First-principles data

## B2 ScAg
DFT-r2SCAN results
mean Bader charge on scandium atoms: 1.55 e
mean Bader charge on silver atoms: -1.55 e

## Ba5Co4MnO14 [P21]
r2SCAN+U results
energy above the convex hull: 14 meV/atom
mass per unit volume: 6.01 g/cm³

## hexagonal Zr3RhIr2Zn3 [P-62m]
DFT-r2SCAN results
principal EFG component Vzz at the Zr site: -5.40 ×10²¹ V/m²
(Vxx − Vyy)/Vzz at the Zr site: 0.82
modulus of the zirconium nuclear quadrupole coupling e²Qq/h: 23.0 MHz
highest ν_NQR(Zr): 6.26 MHz
principal EFG component Vzz at the Rh site: 4.75 ×10²¹ V/m²
(Vxx − Vyy)/Vzz at the Rh site: 0.00

## ScPaGeO6 [P-31c]
DFT-r2SCAN results
conduction-band effective mass parallel to the ab plane: 40 m_e
conduction-band effective mass along c: 23 m_e

## monoclinic Na3Pm2HoSe6 [C2/m]
r2SCAN+rVV10 shifted to the HSE06 gap results
n(0): 2.38
ε_inf: 5.68
index of refraction at 589 nm: 2.55
Δn (long-wavelength limit): 0.138
birefringence at 589 nm: 0.188
Abbe number Vd: 10

## monoclinic Sr2Tc2Si2C [C2/m]
DFT-r2SCAN results
orbital-resolved DOS at EF for Sr 4d (eV⁻¹ per Sr atom): 0.39
orbital-resolved DOS at EF for Tc 4d (eV⁻¹ per Tc atom): 1.11
orbital-resolved DOS at EF for Si 3p (eV⁻¹ per Si atom): 0.25
orbital-resolved DOS at EF for C 2p (eV⁻¹ per C atom): 0.13

## trigonal Ca2SnSe3 [P-3m1]
r2SCAN+rVV10 results
mean atomic volume: 26 Å³/atom

## hexagonal BaMgGa [P-62m]
DFT-r2SCAN results
worst-axis resistivity scaling figure of merit ρ0 × λ: 80.2 ×10⁻¹⁶ Ω m²

## elpasolite cesium sodium bismuth chloride
r2SCAN shifted to the HSE06 gap + SOC results
E_onset (direct absorption, α = 10/μm): 4.03 eV
α at 589 nm (direct transitions only): 0.00 per μm
ideal solar conversion efficiency of a 0.5 micron thick PV cell without phonon-assisted absorption: 0.0 %

## hexagonal ScCu3Al2 [P63/mmc]
DFT-r2SCAN results
shortest Cu–Al bond length: 2.50 Å
shortest Sc–Cu bond length: 2.72 Å

## TlNBr [P21/c]
DFT-HSE06 results
theoretical bandgap: 3.7 eV

## Cs2Li2TiS4 [P42/mcm]
r2SCAN+rVV10 results
hole effective mass in the ab plane: 1.6 m_e
effective mass of holes in the c direction: 1.3 m_e

## orthorhombic Cs2Se2 [Pbam]
r2SCAN+rVV10 results
Cs 5p electron count per atom (filled states): 6.0
normalized first moment of the occupied Cs 5p projected density of states about the VBM: -8.78 eV
Se 4p electron count per atom (filled states): 4.8
normalized first moment of the occupied Se 4p projected density of states about the VBM: -1.91 eV

## orthorhombic (NH4)2TiF5 [Pnma]
r2SCAN+U+rVV10 results
Ti magnetic moment: 0.69 μB

## tetragonal K3PdCl5 [P4/mbm]
r2SCAN+rVV10 results
energy above the convex hull: 33 meV/atom
energy of cohesion: 3.30 eV/atom
mass per unit volume: 2.74 g/cm³

## monoclinic Rb2RuF8 [C2/m]
DFT-r2SCAN results
principal EFG component Vzz at the Rb site: -4.70 ×10²¹ V/m²
(Vxx − Vyy)/Vzz at the Rb site: 0.44
modulus of the rubidium nuclear quadrupole coupling e²Qq/h: 15.2 MHz
highest ν_NQR(Rb): 7.82 MHz
principal EFG component Vzz at the Ru site: -2.92 ×10²¹ V/m²
(Vxx − Vyy)/Vzz at the Ru site: 0.21